DFT results

A neutral antimony vacancy (site 1 of 4) in Ge2Sb4STe7 in Pm, No. 6 (simulation box of 28 atoms) was studied in vdW-DF-C09, where its theoretical largest Eg near the Fermi energy equals 0.277 eV and its theoretical electronic gap between occupied and empty levels equals 0.000 eV.